Simulation summary

bare Mo(110), reaction Mo(NMe2)4 → C8H23MoN4* + H* (by C-H scission; Mo(NMe2)4 = tetrakis(dimethylamido)molybdenum) at a full inhibitor layer of acetic acid (bound by AcOH → C2H3O* + O* + ½ H2; 3.9 per nm²), 1.54 nm² cell
functional: r²SCAN+rVV10
remark: not checked against measurements; a product has no bond to the surface, and might desorb
ΔE$_{rxn}$ (separated reactants → adsorbed products): -0.53 eV

conversion of surface-bound cyclo[C(CHCH)CHCHCHCHCH] to cyclo[C(CHCH)CCHCHCHCH] by O adatoms, with OH* as co-product, on Ru(10$\bar{1}$5)
functional: rev-vdW-DF2
remark: not checked against measurements
reaction energy relative to isolated adsorbed species, without coadsorbate interactions: 0.29 eV

amorphous HfO$_{2}$ network, reaction Hf-O + HBr → Hf-Br + H-O of one molecule with one Hf-O bond, for a single typical 2.12 Å bond, target Hf 6-fold coordinated by O, leaving O 4-fold by Hf at 89°, 102° and 137° to the bond
functional: r²SCAN on r²SCAN+rVV10 geometries
remark: the same calculation in r2SCAN+rVV10 missed its lab check on reaction energies; a learned potential made the glass; other bonds change too; the search is unsure in glasses with a metal; the molecule falls apart with no barrier
net reaction energy E$_{rxn}$ (reference: molecule in vacuum and empty glass matrix, negative values favorable): 3.02 eV

reaction Ta((CH3)3CNH)(NH2)* + H* → Ta(NH2)* + (CH3)3CNH2* on N-terminated ε-TaN(10-11)
functional: r²SCAN+rVV10//rev-vdW-DF2
remark: this method puts whole depositions too far uphill
reaction energy relative to isolated adsorbed species, without coadsorbate interactions: 1.18 eV

*CH$_{3}$N(CH$_{3}$)CH$_{2}$C(CH$_{3}$)O + *O → *CH$_{3}$N(CH$_{3}$)CH$_{2}$C(CH$_{2}$)O + *OH on Cu(111)
functional: rev-vdW-DF2
remark: not checked against measurements
reaction energy relative to isolated adsorbed species, without coadsorbate interactions: -0.37 eV

CC(CF$_{3}$)O* → CF$_{3}$CO* + C* on Rh(211)
functional: r²SCAN+rVV10//rev-vdW-DF2
remark: not checked against measurements; the slab's lower magnetic state isn't used
reaction energy relative to isolated adsorbed species, without coadsorbate interactions: -0.16 eV

*NH$_{3}$ + *I → *NH$_{2}$ + *HI on Ir(111)
functional: optB88-vdW//rev-vdW-DF2
remark: not checked against measurements
reaction energy relative to isolated adsorbed species, without coadsorbate interactions: 2.05 eV

low-density non-crystalline SiO$_{2}$, reaction Si-O + H2O → Si-OH + H-O of one molecule with one Si-O bond, at one 1.63 Å bond selected for low transition-state and product energies, attacked Si coordinated by 4 O, leaving O by 2 Si, Si–O–Si angle 160°
functional: r²SCAN on r²SCAN+rVV10 geometries
remark: the same calculation in r2SCAN+rVV10 missed its lab check on reaction energies; the glass is a bond-switching model
net reaction energy E$_{rxn}$ (reference: molecule in vacuum and empty glass matrix, negative values favorable): -0.49 eV

bare W(110), reaction HCOOH → O2CH* + H* (by O-H scission), 1.13 nm² cell
functional: optB88-vdW//r²SCAN+rVV10
remark: not checked against measurements
ΔE$_{rxn}$ (separated reactants → adsorbed products): -2.66 eV

amorphous Si3N4 with 4.3 NH2 and 4.3 NH per nm², etch step (*N)SiF3 + HF(g) + H2O(g) → *NH + H2O(g) + SiF4(g) (HF breaking the last Si-N back bond, with H2O as the proton's relay; once the site has reacted with 2 HF; the site also has a dative bond to *NH2), at the Si that starts bonded to F at 1.61, F at 1.61, F at 1.63, N at 1.72 and N at 2.15 Å, whose 1.72 Å bond breaks, 1.16 nm² cell
functional: HSE06-D3(BJ)//r²SCAN+rVV10 with a CCSD(T) cluster correction
remark: not checked against measurements; its edge-sharing tetrahedra may be unusually reactive; one patch of a glass that a learned potential made; one site of one small amorphous model; the surface is metastable, as it has a lower form
E$_{rxn}$ (non-interacting products minus non-interacting reactants): -0.50 eV
E(adsorbed products) − E(separated reactants): -1.73 eV
combined desorption energy of the two volatile products: 1.22 eV